First-principles data

At the r2SCAN+D3(BJ) level, a (11$\bar{2}$0)-oriented surface of ordered In$_{0.25}$Al$_{0.75}$P$_{0.75}$Sb$_{0.25}$ [R3m, no. 160] (6.1 Å film) (remark: doubtful: it includes the strain energy of another functional's geometry) shows a surface energy of 0.93 J/m².
At the HSE06 level, a (11$\bar{2}$0)-oriented surface of HfZrCTe [P$\bar{3}$m1, no. 164] (7.0 Å film) (remark: doubtful: it includes the strain energy of another functional's geometry) shows a surface energy of 1.73 J/m².